DFT results

r2SCAN+rVV10 run on calcium gallium aluminum selenide CaGaAlSe4 (I-4) finished: density = 4.17 g/cm³, energy above competing phases = 48 meV/atom, cohesive energy = 4.07 eV/atom
an independent-particle absorption spectrum (r2SCAN, shifted to HSE06's gap) run on AlGeTe3 (P-31m) finished: calculated height of the onset of absorption above the band gap = 0.31 eV, birefringence at 589 nm = 0.921, refractive index at 589 nm = 4.20